Calculated properties

[PET-OMAD-S (machine-learned potential)] tetragonal beryllium zinc tin arsenide BeZnSn2As4 in I-42m: shear modulus (Hill average) = 32.66 GPa, Young's modulus (Hill average) = 83.09 GPa, elastic constant C11 = 92.07 GPa, elastic constant C12 = 45.22 GPa, elastic constant C13 = 46.61 GPa, elastic constant C33 = 85.90 GPa
[PBEsol] trigonal Ga3Al3P2Sb4 in P3m1: shear modulus (Hill average) = 31.29 GPa, Young's modulus (Hill average) = 79.65 GPa, elastic constant C11 = 100.4 GPa, elastic constant C12 = 39.17 GPa, elastic constant C13 = 29.15 GPa, elastic constant C33 = 131.5 GPa